Compound & Case & Method & Remark & Energy of the 0/-1 charge transition level above the valence-band maximum of silicon [eV] \\
\hline
interstitial Si near the interface of SiO2 on Si(001) (model 3) & Δz = 5.4 Å into Si from interface 1, 4 Si bonded in the +2 state, 4 Si in the -1 state & HISS & one site in one model; one charge is only metastable; the defect moves or rebonds away from this site; the same calculation in HSE06 missed its lab check & 1.49 \\